Calculated properties

| Formula | Case | Method | Remark | C_Q (e²qQ/h) of ¹¹⁵In [MHz] | EFG asymmetry parameter η |
|---|---|---|---|---|---|
| a-InGaZnO4 (cooling rate 3 K/ps) | In atom (bonded to 6 O; 3.29 Å from the defect) at interstitial H (charge +1; as a hydroxyl; nearest metals Zn at 2.4 Å, Zn at 2.5 Å, In at 2.6 Å, Ga at 2.9 Å and In at 3.0 Å) | r²SCAN | such values missed their lab check, which had only other elements; a learned potential made the glass; includes a lasting rearrangement of the glass | 130 | 0.45 |